First-principles data

compound & symmetry & method & net magnetic moment μ [Bohr magnetons per atom] \\
\hline
Al$_2$N$_4$SiZn & Pmn2$_1$, #31 & hybrid DFT (HSE06) & 0.00 \\
scandium tantalate (ScTaO$_4$) & C2/m, #12 & r2SCAN0 & 0.00 \\